In the lab, MoO3 (Pnma) shows a formation enthalpy of -180.3 kcal/mol (orthorhombic MoO3 type, 298 K). According to r2SCAN, alpha-MoO3 has an E_form of -2.04 eV per atom. According to r2SCAN, Rh2SnBi [P-6m2] has a magnetic moment of 0.00 μB/atom. According to HSE06, langasite-type Ca3Ga3TaSi2O14 has an E_form of -2.77 eV per atom. According to r2SCAN, Y12Ni6Ag [Im-3] has a magnetic moment of 0.19 μB/atom.